DFT results

2×1-reconstructed Si(001), otherwise Cl-terminated, reaction Si2H6(g) → SiH3* + SiH3* (dissociative adsorption) at the two atoms of one dimer (bare Si and bare Si), surface cell area 2.36 nm² / transition-state theory on RPBE//r2SCAN+rVV10 (remark: r2SCAN+rVV10 missed its lab check on barriers) / log10 r (r in s⁻¹ per free site), from the gas phase at 1 Torr and 400 °C: -5.6 / log10 r (r in s⁻¹ per free site), from the gas phase at 1 Torr and 600 °C: -3.9 / log10 r (r in s⁻¹ per free site), from the gas phase at 1 Torr and 800 °C: -2.8 / log10 r (r in s⁻¹ per free site), from the gas phase at 1 Torr and 1000 °C: -2.0
hydroxylated (0001) surface of α-quartz SiO2 with 9.7 geminal Si-OH groups per nm², etch step (*O)Si(OH)3 + H2O(g) → *OH + Si(OH)4(g) (H2O breaking the last Si-O back bond, with a neighbouring group of the surface as the proton's relay; once the site has reacted with 1 H2O), 1.44 nm² supercell / transition-state theory on r2SCAN+rVV10 (remark: this method missed its lab check on barriers; a higher saddle may lie on the way) / log₁₀ of the barrier-crossing rate (s⁻¹ per free site) from the gas phase at 25 °C and 1 Torr: -16.4 / log₁₀ of the barrier-crossing rate (s⁻¹ per free site) from the gas phase at 250 °C and 1 Torr: -9.0 / log₁₀ of the barrier-crossing rate (s⁻¹ per free site) from the gas phase at 600 °C and 1 Torr: -5.0 / log10 of the rate constant in s⁻¹ for passage from the adsorbed state through the TS at 25 °C: -16.1 / log10 of the rate constant in s⁻¹ for passage from the adsorbed state through the TS at 250 °C: -4.1 / log10 of the rate constant in s⁻¹ for passage from the adsorbed state through the TS at 600 °C: 2.2
H-terminated Ge(110), reaction Si3H8(g) + H* → SiH3* + Si2H6(g) (exchange with a surface group; the two bonds swap partners) at a surface Ge atom, surface cell area 1.36 nm² / transition-state theory on rev-vdW-DF2//r2SCAN+rVV10 (remark: not checked against measurements; a lower path may exist) / log10 r (r in s⁻¹ per free site), from the gas phase at 1 Torr and 300 °C: -13.7 / log10 r (r in s⁻¹ per free site), from the gas phase at 1 Torr and 400 °C: -11.5 / log10 r (r in s⁻¹ per free site), from the gas phase at 1 Torr and 500 °C: -9.8 / common logarithm of the rate constant in s⁻¹ for the adsorbed reactant to cross the barrier at 300 °C: -4.9 / common logarithm of the rate constant in s⁻¹ for the adsorbed reactant to cross the barrier at 400 °C: -2.3 / common logarithm of the rate constant in s⁻¹ for the adsorbed reactant to cross the barrier at 500 °C: -0.4
fluorinated β-Ga2O3(010), with 11.6 F per nm², ligand transfer F* + GeCl4 → Cl* + GeFCl3, which hands Cl to a top Ga atom (originally bonded to 3 F and 2 O), 1.37 nm² cell / transition-state theory on ωB97M-V//r2SCAN+rVV10 (remark: r2SCAN+rVV10 missed its lab check on barriers; the products lie above the transition state; the surface is metastable, as it has a lower form) / log10 r (r in s⁻¹ per free site) from the gas phase at 1 Torr, 150 °C: 2.6 / log10 r (r in s⁻¹ per free site) from the gas phase at 1 Torr, 250 °C: 2.2 / log10 r (r in s⁻¹ per free site) from the gas phase at 1 Torr, 350 °C: 1.9 / lg(k/s⁻¹) at 150 °C, reactant already adsorbed: 6.2 / lg(k/s⁻¹) at 250 °C, reactant already adsorbed: 7.4 / lg(k/s⁻¹) at 350 °C, reactant already adsorbed: 8.2
hydroxylated monoclinic ZrO2 (001) slab, 7.5 bridging OH per nm², etch step *Zr + *OH + HF(g) → *Zr-F + H2O(g) (HF turning OH into H2O), surface unit cell of 1.07 nm² / transition-state theory on rev-vdW-DF2//r2SCAN+rVV10 (remark: not checked against measurements; the products lie above the transition state) / log10 r (r in s⁻¹ per free site) from the gas phase at 1 Torr, 600 °C: 4.5
(0001) surface of β-Si3N4 covered by 6.0 NH2 and 6.0 NH per nm², reaction N-W(NtBu)2(NMe2)* + NH3 → N-W(NtBu)2(NH2)* + HNMe2 (co-reactant's ligand exchange; following N-H* + W(NtBu)2(NMe2)2 → N-W(NtBu)2(NMe2)* + HNMe2; the grafted W is bonded to one NH of the surface), surface cell area 1.50 nm² / transition-state theory on RPBE//r2SCAN+rVV10 (remark: r2SCAN+rVV10 missed its lab check on barriers) / log10 r (r in s⁻¹ per free site), from the gas phase at 1 Torr and 100 °C: -16.8 / log10 r (r in s⁻¹ per free site), from the gas phase at 1 Torr and 200 °C: -13.0 / log10 r (r in s⁻¹ per free site), from the gas phase at 1 Torr and 300 °C: -10.6 / log10 r (r in s⁻¹ per free site), from the gas phase at 1 Torr and 400 °C: -8.8
Si0.5Ge0.5(100)-(2×1), with one Cl on each dimer atom, etch step (*Ge)2(*GeCl)SiCl + HCl(g) → (*Ge)(*GeCl)SiCl2 + *GeH (HCl breaking the Si-Ge back bond), at the Si that starts bonded to Cl at 2.04, Ge at 2.38, Ge at 2.39 and Ge at 2.46 Å, whose 2.38 Å bond breaks, 1.22 nm² cell / transition-state theory on HSE06-D3(BJ)//r2SCAN+rVV10 (remark: r2SCAN+rVV10 missed its lab check on barriers; one random arrangement of the alloy) / log₁₀ of the barrier-crossing rate (s⁻¹ per free site) from the gas phase at 25 °C and 1 Torr: -23.4 / log₁₀ of the barrier-crossing rate (s⁻¹ per free site) from the gas phase at 250 °C and 1 Torr: -12.2 / log₁₀ of the barrier-crossing rate (s⁻¹ per free site) from the gas phase at 600 °C and 1 Torr: -6.1 / log10 of the rate constant in s⁻¹ for passage from the adsorbed state through the TS at 25 °C: -17.3 / log10 of the rate constant in s⁻¹ for passage from the adsorbed state through the TS at 250 °C: -5.1
H-covered (0001) surface of AlN, reaction SiH4(g) + H* → SiH3* + H2(g) (exchange with a surface group; the molecule's H atom bonds to the surface group's H atom, and the rest of the molecule stays on the surface) at a surface Al atom, θ_H = 0.75 ML, cell area 1.00 nm² / transition-state theory on r2SCAN+rVV10 (remark: not checked against measurements) / log10 r (r in s⁻¹ per free site), from the gas phase at 1 Torr and 1100 °C: 2.3 / log10 r (r in s⁻¹ per free site), from the gas phase at 1 Torr and 1350 °C: 2.5 / log10 r (r in s⁻¹ per free site), from the gas phase at 1 Torr and 1600 °C: 2.7 / common logarithm of the rate constant in s⁻¹ for the adsorbed reactant to cross the barrier at 1100 °C: 8.0 / common logarithm of the rate constant in s⁻¹ for the adsorbed reactant to cross the barrier at 1350 °C: 8.6 / common logarithm of the rate constant in s⁻¹ for the adsorbed reactant to cross the barrier at 1600 °C: 9.1
unmodified α-Al2O3(0001) surface, ligand transfer O* + COCl2 → O-COCl* + Cl*, which hands Cl to a top Al atom (originally bonded to 3 O), surface unit cell of 1.37 nm² / transition-state theory on r2SCAN+rVV10 (remark: not checked against measurements; the barrier may be largely the molecule's release from another site) / log10 r (r in s⁻¹ per free site) from the gas phase at 1 Torr, 150 °C: 3.9 / log10 r (r in s⁻¹ per free site) from the gas phase at 1 Torr, 250 °C: 3.4 / log10 r (r in s⁻¹ per free site) from the gas phase at 1 Torr, 350 °C: 3.0 / lg(k/s⁻¹) at 150 °C, reactant already adsorbed: 4.7 / lg(k/s⁻¹) at 250 °C, reactant already adsorbed: 6.2 / lg(k/s⁻¹) at 350 °C, reactant already adsorbed: 7.2
2×1 reconstruction of the clean Si(001) surface, reaction AsH3(g) → AsH2* + H* (dissociative adsorption; AsH2 goes to the Si atom and H to the Sb atom) at the two atoms of one dimer (bare Si and bare Sb), surface cell area 2.36 nm² / transition-state theory on rev-vdW-DF2//r2SCAN+rVV10 (remark: r2SCAN+rVV10 missed its lab check on barriers; a barrierless path may exist; a lower path may exist) / log10 r (r in s⁻¹ per free site), from the gas phase at 1 Torr and 400 °C: 0.7 / log10 r (r in s⁻¹ per free site), from the gas phase at 1 Torr and 600 °C: 1.3 / log10 r (r in s⁻¹ per free site), from the gas phase at 1 Torr and 800 °C: 1.7 / log10 r (r in s⁻¹ per free site), from the gas phase at 1 Torr and 1000 °C: 2.1
unmodified α-MoO3(010) surface, ligand transfer O* + COF2 → O-COF* + F*, which hands F to a top Mo atom (originally bonded to 6 O), surface unit cell of 1.29 nm² / transition-state theory on ωB97M-V//r2SCAN+rVV10 (remark: not checked against measurements; the slab may be too thin) / log10 r (r in s⁻¹ per free site) from the gas phase at 1 Torr, 150 °C: -18.2 / log10 r (r in s⁻¹ per free site) from the gas phase at 1 Torr, 250 °C: -14.5 / log10 r (r in s⁻¹ per free site) from the gas phase at 1 Torr, 350 °C: -12.0 / lg(k/s⁻¹) at 150 °C, reactant already adsorbed: -10.4 / lg(k/s⁻¹) at 250 °C, reactant already adsorbed: -6.2 / lg(k/s⁻¹) at 350 °C, reactant already adsorbed: -3.4
4H-SiC(0001) with one OH bonded to every surface silicon atom, etch step (*C)3Si(OH) + HCl(g) → (*C)2SiCl(OH) + *CH (HCl breaking the Si-C back bond), 0.98 nm² supercell / transition-state theory on RPBE//r2SCAN+rVV10 (remark: r2SCAN+rVV10 missed its lab check on barriers; on the hexagonally stacked one of this polytype's two terraces) / log₁₀ of the barrier-crossing rate (s⁻¹ per free site) from the gas phase at 25 °C and 1 Torr: -71.3 / log₁₀ of the barrier-crossing rate (s⁻¹ per free site) from the gas phase at 250 °C and 1 Torr: -39.8 / log₁₀ of the barrier-crossing rate (s⁻¹ per free site) from the gas phase at 600 °C and 1 Torr: -23.0